Simulation summary

an interstitial O2 molecule in a-InZnO with In:Zn = 1:5 (at a site beside a void where it rests at charge -1 as a superoxide ion, with O bonded to Zn at 2.11 Å, Zn at 2.12 Å, and O bonded to Zn at 2.22 Å, Fermi level at the conduction band minimum, against O2 gas) was studied in HSE (remark: a learned potential made the glass; not checked against measurements, and a related check on crystals missed; without dispersion; one site in one model), where its charged-state formation energy (q = -1) equals 1.26 eV and its charged-state formation energy (q = -2) equals 1.06 eV.
An O atom (neighbours Ga at 1.85 Å (which has 5 O), Ga at 1.86 Å (4 O), Zn at 2.11 Å (5 O)) in amorphous InGaZnO4 (a-InGaZnO4) (no defects, quench #3, broadening = 1 eV, energy calibrated to expt. ZnO peak) was studied in r2SCAN with a full core hole (remark: not checked against measurements; a learned potential made the glass), where its maximum cross-section σ_max of the 1st of 2 O K-edge absorption peaks equals 1.09 Mb and its cross section at the 2nd of 2 maxima in the O K-edge NEXAFS equals 1.13 Mb.
Y,Sc-codoped polar orthorhombic (Pca2_1) ZrO2 with Y on 6.25% and Sc on 6.25% of the cation sites and compensating vacancies on 3.12% of the O sites (fully relaxed, single Zr28Y2Sc2O62 SQS) was studied in r2SCAN+rVV10 (remark: a more distorted form of the stress-free polar phase is lower), where its ⟨Z*⟩ of Y equals 3.95 e, its ⟨Z*⟩ of Zr equals 5.31 e, its ⟨Z*⟩ of Sc equals 4.01 e and its ⟨Z*⟩ of O equals -2.65 e.
Within ωB97X-D3(BJ), the gas-phase reaction Hf(CH3)2Cp2 + cyclo[OSiH2OSiH2OSiH2] → Hf(OSiH2OSiH2OSiH2(cyclo[CHCHCHCHCH]))(CH3)2Cp (second reactant: a molecular model of a siloxane ring of three Si; surface modeled: silica) is found to have a d(Hf–C) of the broken bond in the product of 3.93 Å, a Hf–C Mayer bond order in the product (broken bond) of 0.02, a length of the newly formed Hf–O bond in the product of 1.96 Å, a Mayer's bond order for the new hafnium-oxygen bond in the reaction product of 0.91, a length of the newly formed Si–C bond in the product of 1.89 Å and a Mayer's bond order for the new silicon-carbon bond in the reaction product of 0.91.
Within rev-vdW-DF2, the reaction NH3* + Cl* → NH2* + HCl* on Si-terminated TaSi2(10-12) (remark: not checked against measurements) is found to have a reaction energy E_rxn, non-interacting separate adsorbates of 0.76 eV.
F⁻ attack on a Si(OSiH3)2(OCH3)-OSiH3 cluster representing SiO2 with Si–O bond rupture in aqueous medium (with 3 extra explicit water molecules and 1 M etchant, via an associative route) was studied in ωB97M-V/SMD//B3LYP-D4 (remark: this method missed its lab check; in ωB97M-V/SMD it lies below a neighboring minimum, so is no barrier from that side), where its activation free energy from the separated reactants to the first transition state (Si–F bond formation) at 25 °C equals 36.5 kJ/mol.
The initial uptake of SiH2I2 after the inhibitor aniline (100 Pa; a layer with a one-molecule gap in each cell wherever it stays) on clean TiN(100) versus NH2/NH-terminated amorphous Si3N4 (4.3 and 4.3 nm⁻², respectively) (10 Pa precursor partial pressure) was studied in transition-state theory on optB88-vdW//r2SCAN+rVV10 (no better than guessing on published processes) (remark: r2SCAN+rVV10 missed its lab check on sticking probabilities; first steps on ideal surfaces, not a film's selectivity; one patch of a glass that a learned potential made; the limits are for a further step that takes 1 s or no time; the slab has a lower form; this approach missed its lab check on selectivity; uptake on TiN(100) may be too high), where its lower bound on log10 of the TiN(100):Si3N4 uptake-rate ratio at 250 °C equals -8.7, its lower bound on log10 of the TiN(100):Si3N4 uptake-rate ratio at 400 °C equals -9.2, its lower bound on log10 of the TiN(100):Si3N4 uptake-rate ratio at 550 °C equals -9.5, its upper limit of log10 of the uptake rate on TiN(100) over that on Si3N4 at 250 °C equals 0.6, its upper limit of log10 of the uptake rate on TiN(100) over that on Si3N4 at 400 °C equals 1.0 and its upper limit of log10 of the uptake rate on TiN(100) over that on Si3N4 at 550 °C equals 1.3.
Within LAK on r2SCAN geometries, an In atom (bonded to 6 O at 2.10 to 2.29 Å) in amorphous In-Zn oxide (In:Zn = 1:3) (defect-free, quenched sample 1) (remark: such values missed their lab check, which had only other elements; a learned potential made the glass) is found to have a ¹¹⁵In NQCC (C_Q) of -231 MHz.
the gas-phase dissociative electron attachment e⁻ + B(CF3)Cl2 → BCl2 + CF3⁻ was studied in PBE0-D3(BJ)//ωB97X-D3(BJ) (remark: not checked against measurements), where its minimum energy thermochemically required for the reaction at 0 K equals 2.58 eV.
Within HSE06 on r2SCAN+rVV10 geometries, Y,Ga-codoped polar orthorhombic (Pca2_1) Hf0.5Zr0.5O2 with Y on 6.25% and Ga on 6.25% of the cation sites and compensating vacancies on 3.12% of the O sites (at zero stress, one Hf14Zr14Y2Ga2O62 SQS realization, spatially uniform switching, roles of polar and spacer layers exchanged) is found to have a calculated band gap (at the transition state) of 5.3 eV.
An O atom (bonded to 3 Ga; 3.60 Å from the defect) at interstitial H (charge +1; as a hydroxyl; nearest metals Ga at 2.4 Å, Ga at 2.5 Å, Ga at 2.8 Å, Ga at 3.3 Å and Ga at 3.3 Å) in amorphous Ga2O3 was studied in r²SCAN (remark: not checked against measurements; a learned potential made the glass; includes a lasting rearrangement of the glass; without the cell's charged background, about 0.2 eV higher per unit of positive charge; with the core hole its sign may differ), where its O 1s binding energy shift in the initial-state approximation, relative to the O mean in the pristine film equals 0.37 eV and its O 1s binding energy shift without final-state effects, relative to the same atom in the absence of the defect equals 0.07 eV.
gaseous ZnMe(CH2SiMe3)⁻ (doublet, anion of: methyl(trimethylsilylmethyl)zinc) was studied in ωB97X-D3(BJ) (remark: more diffuse functions might bind the anion more; the ion is at best metastable), where its smallest zinc–carbon internuclear separation (central atom to ligand) equals 2.014 Å, its longest Zn–C distance from the central atom to a ligand equals 2.028 Å and its C-Zn-C bond angle equals 137 °.
Within r2SCAN+rVV10, the reaction OH(surface) + 1/2 Cl2(g) → Cl(surface) + 1/2 O2(g) + 1/2 H2(g) on a-HfO2, initial OH density 6.7 nm⁻², OH → Cl exchange 3.3 nm⁻² (lateral cell area of 1.20 nm²) (remark: not checked against measurements; a rebuilt layer, which a real surface needn't reach; one patch of a glass that a learned potential made) is found to have an average reaction energy from zero to this coverage of 1.11 eV.
SiHCl* → SiCl* + H* on Mo(110) was studied in optB88-vdW//rev-vdW-DF2 (remark: the same calculation in rev-vdW-DF2 missed its lab check), where its activation energy (E_a) relative to the adsorbed reactant state equals 0.12 eV.
A Ti vacancy (V_Ti) in tetragonal strontium titanium oxide [I4/mcm] (charge -1, spin 1/2, about C1 symmetry, nucleus: Sr with 12 O at 2.50 to 2.94 Å, 2.5 Å from the atom with the most spin) was studied in DD-PBE0 on HSE06 geometries (remark: this charge is never the stable one; the state is in doubt; some of the distortion may be the host's own; the isotropic part lacks core polarization), where its isotropic hyperfine interaction constant A_iso for ⁸⁷Sr equals 0.75 MHz and its ⁸⁷Sr anisotropic hyperfine coupling b (A∥ = a + 2b) equals -0.40 MHz.
the gas-phase dissociation AlMeBr → AlBr + CH3 was studied in B2GP-PLYP-D3(BJ)//ωB97X-D3(BJ) (remark: not checked against measurements), where its bond dissociation energy at 0 K equals 1.45 eV.
The reaction O-H* + MoO2Cl2 → O-MoO2Cl* + HCl at a full inhibitor layer of ethanol (bound by EtOH + OH* → C2H5O* + H2O; 3.4 per nm²), less one molecule per cell, on amorphous WO3 slab with a surface OH density of 4.1 per nm², modeling the native oxide on tungsten (lateral cell area: 1.46 nm²) was studied in rev-vdW-DF2//r2SCAN+rVV10 (remark: not checked against measurements; one patch of a glass that a learned potential made), where its final-state energy with products adsorbed, relative to reactants at infinite separation equals -0.27 eV and its reaction energy from the separated reactants to the separated products equals 0.12 eV.
Within RPBE//r2SCAN+rVV10, the reaction Mg(acnac)* + Hacnac(g) → Mg(acnac)2* + H* (on O) (acnac = 4-iminopent-2-en-2-olate) at a top Mg atom (originally bonded to 5 O) on clean MgO(100) (lateral cell area of 1.41 nm²) (remark: not checked against measurements) is found to have a reaction energy ΔE for taking up the ligand of 0.17 eV.
N vacancy at an intrinsic stacking fault on the (111) plane of gallium(III) nitride (GaN) [F-43m] (defect charge of +1) was studied in HSE06 on r2SCAN geometries (remark: not checked against measurements), where its dopant segregation energy at the site closest to the fault plane, taken from the side of the polar fault with the lower dopant energy, negative values meaning segregation is favored equals 0.141 eV and its minimum segregation energy over sites near the planar fault, for the side of the polar fault on which the defect has the lower energy, negative if bound to the fault equals 0.000 eV.
Within r2SCAN+rVV10, the reaction Ta(NMe2)5 → Ta(NMe2)4* + NMe2* (Ta(NMe2)5 = pentakis(dimethylamido)tantalum) at a full inhibitor layer of acetylacetone (enol) (bound by Hacac → C5H7O2* + ½ H2; 2.5 per nm²), less one molecule per cell, on clean Ru(0001) surface (lateral cell area: 1.57 nm²) (remark: not checked against measurements) is found to have a transition-state energy relative to the separated reactants of 1.64 eV, an activation barrier relative to the adsorbed state of 2.81 eV and an inhibitor-induced shift in transition-state energy (inhibited minus uninhibited surface, each at its best site) of 3.96 eV.
Within LAK on r2SCAN geometries, an O atom (bonded to 1 In and 2 Ga; 2.69 Å from the defect) at interstitial H (charge +1; as a hydroxyl; nearest metals Ga at 2.4 Å, Ga at 2.5 Å, In at 2.5 Å, Ga at 2.8 Å and Ga at 2.9 Å) in indium gallium oxide (amorphous, 1 In per 5 Ga) (remark: such values missed their lab check; a learned potential made the glass) is found to have a ¹⁷O QCC (C_Q) of 4.54 MHz.
Within optB88-vdW//rev-vdW-DF2, the reaction cyclo[CCHCHCHCH]* → cyclo[CCCHCHCH]* + H* on Ni/Si-terminated NiSi(111) precovered with 13.0 Si per nm² (simulation cell of 1.16 nm² in the surface plane) (remark: not checked against measurements) is found to have a reaction energy E_rxn, non-interacting separate adsorbates of -0.52 eV.
a vacuum-separated ZrO2 (011) slab containing 8 cation planes and constructed from the non-centrosymmetric orthorhombic structure (space group Pca2_1) (c as polar axis, both surfaces Cl-substituted, each with 1 × (2 Cl for one O) per 38 Å², P+ and P− faces as cut) was studied in r2SCAN+rVV10 (remark: not checked against measurements; the film left that phase as it relaxed, and what it became depends on the search), where its vertical distance from cation layer 7 to cation layer 8, counted from the surface with positive bound charge equals 1.526 Å.
Within rev-vdW-DF2, Sc(cyclo[CCHCHCHCH])Cp adsorbed on Al/Sc-terminated Al3Sc(111) (remark: this method missed its lab check) is found to have an E_f [reference phases: Sc(s), CH4(g), H2(g)] of 8.00 eV.
the aqueous cleavage of the Si-N bond of Si(NH2)3-NH2 (a cluster model of silicon nitride) by water (helped by NH3) (3 further explicit waters, etchant at 1 mol/L, an alternative to the lowest path found, associative path) was studied in r2SCAN-D4/SMD//B3LYP-D4 (remark: this method missed its lab check; ωB97M-V's Si-N barriers are far below those from measured etch rates), where its ΔG‡ at 25 °C (maximum rise in G from the reactants or any prior minimum) equals 51.9 kJ/mol.
Within ωB97M-V//ωB97X-D3(BJ), the electron-induced heterolytic cleavage CH3CF3 → CF3CH2⁺ + H⁻ with isomerization of the cation in the gas phase (parent molecule: 1,1,1-trifluoroethane) (remark: not checked against measurements) is found to have a minimum energy thermochemically required for the reaction at 0 K of 12.60 eV.
A substitutional Zn dopant (Zn_Ag) in elemental silver (Ag) [Fm-3m] was studied in RPBE (remark: the same calculation in PBEsol missed its lab check), where its relaxation volume ΔV_rel equals -3.3 Å3, its dE_f/dε for biaxial strain in the (111) plane, tension positive equals 17 meV/% and its strain derivative of the defect formation energy under uniaxial tension along [100] equals 2 meV/%.
Within r2SCAN-D4//ωB97X-D3(BJ), an intermediate of the gas-phase ligand exchange Mo(N(CH3)2)4 + Al(CH3)2Cl → Mo(N(CH3)2)3Cl + Al(N(CH3)2)(CH3)2 (singlet state, after bond formation but before bond cleavage) (remark: not checked against measurements) is found to have an enthalpy change from the free reactants at 298 K of -120.8 kJ/mol.
The reaction O-[C4H12NSi]* + Ti(NMe2)4 → O-Ti(NMe2)3* + [C4H12NSi]NMe2 (Ti(NMe2)4 = tetrakis(dimethylamido)titanium) at a full inhibitor layer of bis(dimethylamino)dimethylsilane (bound by SiMe2(NMe2)2 + H* → SiC4H12N* + C2H7N; 2.1 per nm²) on amorphous SiO2 with 4.1 OH/nm² (1.45 nm² supercell, gas pressure 10 Pa) was studied in transition-state theory on r2SCAN+rVV10 (remark: not checked against measurements; an unconfirmed saddle; one patch of a glass that a learned potential made; the slab has a lower form; with estimated vibrations), where its log10(net TOF / s⁻¹) at 150 °C, without competing reactions equals -23.2, its log10(net TOF / s⁻¹) at 250 °C, without competing reactions equals -19.5 and its log10(net TOF / s⁻¹) at 350 °C, without competing reactions equals -16.9.
the gas-phase reaction ZrCp(NMe2)3 + HF → ZrF(NMe2)3 + CpH was studied in ωB97M(2)//PBE0-D3(BJ) (remark: not checked against measurements), where its ΔH_rxn at 298 K equals -25.0 kJ/mol.
Mo(NMe2)4 adsorbed on Si(100)-(2×1), with one Cl on each dimer atom (0.85 intact molecules per nm²) was studied in RPBE-D3//r2SCAN+rVV10 (remark: not checked against measurements; the gap nearly closes, so it's sensitive to the cell and method), where its ΔE_ads (negative means binding) equals -1.01 eV.
the gas-phase dissociation dmbd → CH3CCH2 + CH3CCH2 (parent molecule: 2,3-dimethyl-1,3-butadiene) was studied in r2SCAN-D4//ωB97X-D3(BJ) (remark: not checked against measurements), where its bond dissociation energy at 0 K equals 4.22 eV.